Computed values

PBE+D3(BJ) predicts that ordered In₁.₅Al₀.₅O₃ (R3, No. 146) has a computed E_gap of 1.83 eV.
HSE06 predicts that the ordered Hf₀.₅Ti₀.₅O₂(010) surface (Pc, No. 7) (4.7 Å thin film) has a computed E_gap of 5.51 eV. In the lab, Hf0.5Ti0.5O2 (orthorhombic, Pbcn) shows an optical gap of 3.42 eV (film, as deposited, indirect allowed transition, XPS Hf:Ti 0.48:0.52, optical absorption).